Computed values

Within HSE06 hybrid DFT, C replacing B paired with C replacing B (C_B–C_B) in BN (space group F-43m) (charge -1, spin 1/2, about C1 symmetry, nucleus: B with 4 N at 1.53 to 1.56 Å, 2.5 Å from the atom with the most spin) (remark: this charge is never the stable one; the sign means little, as η is near 1) is found to have a CQ(¹¹B) of 0.36 MHz and a quadrupolar asymmetry parameter ηQ of 0.95.